First-principles data

| compound | space group | case | method | remark | result | experiment |
|---|---|---|---|---|---|---|
| ordered W₀.₅Mo₀.₅O₃ | Pmn2₁ | - | DD-RSH-CAM with spin-orbit coupling | - | calculated band gap 3.5 eV | - |
| PaCN | C2/m | - | r2SCAN | - | net magnetic moment μ 0.0 Bohr magnetons per atom | - |
| BeLaMgN₄P | P1 | - | HSE06 | - | ΔH_f -1.1 eV atom⁻¹ | - |
| CoNi2 | R-3m | - | r2SCAN | - | net magnetic moment μ 1.1 Bohr magnetons per atom | - |
| MgTe₄Y₂ | R3̄m | - | r2SCAN+rVV10 | - | net magnetic moment μ 0.0 Bohr magnetons per atom | - |
| KPt | Pm-3m | - | r2SCAN | - | mean atomic volume 24 A^3/atom | - |
| O₁₂STe₃ | P1̄ | - | r2SCAN+D4 | - | crystal density 5.27 g/cc; E_compound − E_competing phases 25 meV per atom | - |
| AlIr₂Mg | Fm3̄m | - | r2SCAN | - | crystal density 13.02 g/cc; E_compound − E_competing phases 6 meV per atom; cohesion energy 5.65 eV atom⁻¹; D(E_F) 0.23 per eV per atom | - |
| wittichenite (BiCu₃S₃) | - | - | r2SCAN | - | ΔH_f -0.3 eV atom⁻¹ | formation enthalpy = -209.9 kJ/mol (298 K, EMF) |
| GaGe₃Nb₅ | P6₃/mcm | (101̄2) surface | r2SCAN | - | vacuum work function 4.1 eV | - |
| Mn₈O₃₃Sb₁₆ | P1 | - | r2SCAN+U | the magnetic order is undecided | net magnetic moment μ 0.3 Bohr magnetons per atom | - |
| H₈K₂Zn₃ | Pc | - | HSE06 | - | calculated E_g (direct) 5.00 eV | - |
| KRhSe₃Zn | R3m | - | HSE06 | - | net magnetic moment μ 0.0 Bohr magnetons per atom | - |
| MnSe₃V₂ | P6₃/mcm | - | r2SCAN | - | mean atomic volume 19 A^3/atom | - |
| LiO₆PrSi₂ | C2/c | - | HSE06 | 4f levels left out | calculated band gap 6.6 eV | - |
| GeTiY | I4/mmm | - | r2SCAN | - | largest atom-resolved magnetic moment 0.99 μ_B; magnetization 0.34 T; absolute spin polarisation at the Fermi level 42 %; energy by which FM order is favored over the best competing order 88 meV per magnetic atom | - |
| AgPO3 | P21/c | N on O's site | the study of a defect (r2SCAN, against HSE06's band edges, with one trapped carrier's self-interaction removed) | - | mid-gap defect formation energy in the most favourable chemical-potential limit 2.23 eV | - |
| CdMg₂S₂Se | Cmc2₁ | - | HSEsol | - | calculated band gap 3.3 eV | - |
| In₂N₃Ti₄ | R3̄m | - | LDA | - | net magnetic moment μ 0.0 Bohr magnetons per atom | - |
| O₃₀UW₉ | P2/c | - | HSE06 | - | ΔH_f -2.2 eV atom⁻¹ | - |
| ordered SnTe₀.₅Se₀.₅ | P2₁/c | (100) surface | r2SCAN+rVV10 | - | surface energy γ 0.2 J m-2 | - |
| Au₉Co₇O₁₆ | C2/m | nonmagnetic calculation | r2SCAN+U | - | crystal density 11.10 g/cc | - |
| Mn₃Pt₅ | Cmmm | - | r2SCAN | - | ΔH_f -0.6 eV atom⁻¹ | - |
| ordered Hg₀.₅Zn₀.₅SiAs₂ | I4̄ | - | HSE06 | - | calculated band gap 1.4 eV | - |
| N₂NbTi | R3̄m | - | r2SCAN | - | K_0 311 GPa | - |
| Ga₄IrRa | Pmma | (102) surface | r2SCAN | perhaps lowered by a distortion | surface energy γ 0.8 J m-2 | - |
| Cd11Zn4InPTe15 | Cm | (110) surface | r2SCAN | - | surface energy γ 0.3 J m-2 | - |
| InRh₂Sn₃ | Fmm2 | - | r2SCAN | - | ΔH_f -0.4 eV atom⁻¹ | - |
| NaBi7Cu7RuO8Se8 | Pm | - | HSEsol | - | crystal density 8.45 g/cc; E_compound − E_competing phases 51 meV per atom | - |
| NaInSe2 | R-3m | As on Se's site | r2SCAN+rVV10, against HSE06's band edges | - | donor CTL below the CB minimum 1.09 eV; acceptor transition level relative to the valence band maximum 0.76 eV; energy separation between the deepest defect level and the nearest band edge 0.76 eV; peak position of the acceptor luminescence band 0.66 eV; classical energy barrier to non-radiative capture at the defect 0.26 eV | - |
| AgKLiS₂SbSe₂ | C2 | - | HSE06 | - | calculated band gap 2.0 eV | - |
| Co3Ir | P2/c | - | r2SCAN | - | crystal density 13.00 g/cc; E_compound − E_competing phases 42 meV per atom; cohesion energy 5.28 eV atom⁻¹; D(E_F) 0.80 per eV per atom | - |